Q: What does PBE give for hcp Y (remark: doubtful)?
A: The mean Fermi velocity is 2.673 10⁵ m/s.

Task: estimate the LDA result for Ni3Si (Pm-3m).
Answer: mean Fermi velocity 1.642 10⁵ m/s

Q: What does PBEsol give for Cu3Au-type Au3Li?
A: The mean Fermi velocity is 8.098 10⁵ m/s.

Q: What does PBE give for AgRu3 (P4/mmm) (remark: doubtful)?
A: The mean Fermi velocity is 3.722 10⁵ m/s.

Task: estimate the LDA result for ordered AlAs0.5Sb0.5 (Cm) (remark: doubtful).
Answer: mean Fermi velocity 9.344 10⁵ m/s

Q: What does WC give for SnPb (Pmma) (remark: doubtful)?
A: The mean Fermi velocity is 6.126 10⁵ m/s.

Q: What does PBE give for ZrN (P63/mmc) (remark: doubtful)?
A: The mean Fermi velocity is 4.698 10⁵ m/s.

Task: estimate the r2SCAN result for L11 CuNi.
Answer: mean Fermi velocity 3.982 10⁵ m/s

Task: estimate the PW91 result for hcp Co (P63/mmc) (remark: doubtful).
Answer: mean Fermi velocity 3.360 10⁵ m/s

Q: What does PBEsol give for ZnCu3 (Pmmm) (remark: doubtful)?
A: The mean Fermi velocity is 9.351 10⁵ m/s.

Task: estimate the revPBE result for SnAuAg (I4mm) (remark: doubtful).
Answer: mean Fermi velocity 10.10 10⁵ m/s

Q: What does PBEsol give for delafossite CoPdO2?
A: The mean Fermi velocity is 3.976 10⁵ m/s.